First-principles data

According to HSE06+D3(BJ), the V_S + 2H defect close to the a-HfO<sub>2</sub>/1L-WS<sub>2</sub> interface (at a depth of 1.5 Å in single-layer WS<sub>2</sub> from interface 1) (remark: one site in one model; the passivant doesn't stay bonded at the defect; its depth differs with its charge; this method missed its lab check) has an ε(+2/+1) − E<sub>VBM</sub> (monolayer WS<sub>2</sub>) of 1.31 eV and an ε(+1/0) − E<sub>VBM</sub> (monolayer WS<sub>2</sub>) of 1.55 eV.